Simulation summary

[PET-OMat-S (machine-learned potential)] orthorhombic HgCu₂GeS₂Te₂ (Fmm2, no. 42), +0.8% equibiaxial strain in (010): lowest ω_opt(Γ) (< 0 if imaginary) = 21.02 cm⁻¹
[DFT-r2SCAN] Heusler Co2MnGa (Fm-3m), +0.8% uniaxial strain along [110]: lowest ω_opt(Γ) (< 0 if imaginary) = 223.0 cm⁻¹
[MACE-MPA-0 (machine-learned potential)] tetragonal ZrScGe₂As₂ (P4mm, no. 99): lowest ω_opt(Γ) (< 0 if imaginary) = 73.73 cm⁻¹
[DFT-HSE06] rhombohedral TaCu₃S₃Te (R3m, no. 160): lowest ω_opt(Γ) (< 0 if imaginary) = 75.26 cm⁻¹
[optB88-vdW] tetragonal perovskite potassium metaniobate: lowest ω_opt(Γ) (< 0 if imaginary) = -129.8 cm⁻¹
[DFT-HSE06] hexagonal PbCsCO₃F (P-6m2, no. 187), +1.5% equibiaxial strain in (0001) (remark: doubtful): lowest ω_opt(Γ) (< 0 if imaginary) = -93.64 cm⁻¹
[DFT-PBEsol] tetragonal MnTiSb (P4/nmm, no. 129): lowest ω_opt(Γ) (< 0 if imaginary) = 100.9 cm⁻¹
[rev-vdW-DF2] tetragonal Al₂In₂PAs₃ (P-4m2, no. 115), +2% equibiaxial strain in (110), other strain components zero: lowest ω_opt(Γ) (< 0 if imaginary) = 58.19 cm⁻¹
[DFT (LDA)] awaruite (FeNi₃): lowest ω_opt(Γ) (< 0 if imaginary) = 209.9 cm⁻¹
[rVV10] Ti2Sn3S10 (P-3m1), on the lattice of Hf2Sn3S10: lowest ω_opt(Γ) (< 0 if imaginary) = -109.3 cm⁻¹
[DFT-r2SCAN] rhombohedral WCd₂MgO₆ (R3, no. 146), P = 10 GPa: lowest ω_opt(Γ) (< 0 if imaginary) = 37.89 cm⁻¹, mean electronic dielectric constant ε∞ = 4.955, mean long-wavelength refractive index = 2.226, birefringence (ne − no) = -0.038
[PET-OMat-S (machine-learned potential)] tetragonal GaCa₂Sr (P4/mmm, no. 123): lowest ω_opt(Γ) (< 0 if imaginary) = 55.07 cm⁻¹
[DFT-PBEsol] monoclinic In₂ScS₄Br (C2/m, no. 12), lattice parameters set to ScBi₂S₄Br values (remark: doubtful: it relaxed to a cell whose proportions differ from the given one's by over 8%): lowest ω_opt(Γ) (< 0 if imaginary) = -119.9 cm⁻¹
[DFT-r2SCAN] tetragonal BeCa₃N₂O (P4/mmm, no. 123): lowest ω_opt(Γ) (< 0 if imaginary) = 128.2 cm⁻¹
[DFT-PBEsol] In4BSb5 (Imm2), +0.5% biaxial strain in the (001) plane: lowest ω_opt(Γ) (< 0 if imaginary) = 32.94 cm⁻¹
[DFT-HSE06] monoclinic PtBa₄P (P2/m, no. 10), -0.5% equibiaxial strain in (010): lowest ω_opt(Γ) (< 0 if imaginary) = 47.00 cm⁻¹